Simulation summary

formula  system  method  Ir-O distance (breaking bond) [Å]  Mayer bond order of the scissile iridium–oxygen bond  H-Br distance (breaking bond) [Å]  Mayer bond order of the scissile hydrogen–bromine bond  r_Ir–Br (forming bond) [Å]  Mayer bond order of the forming Ir-Br bond
transition state of the gas-phase protolysis Ir(acac)(CO)2 + HBr → IrBr(CO)2 + Hacac  singlet path; Hacac: acetylacetone (enol), acac: acetylacetonate  ωB97X-D3(BJ)  2.08  0.64  1.79  0.44  2.93  0.30